extra indium atom in a low-density model of amorphous SiO2, charge +1, Fermi level at mid-gap, mean over cells' lowest sites
functional: PBEsol on r²SCAN geometries
remark: not checked against measurements; the glass is a bond-switching model
solution energy with respect to elemental bulk In: 0.66 eV
solution energy relative to an isolated In atom: -2.06 eV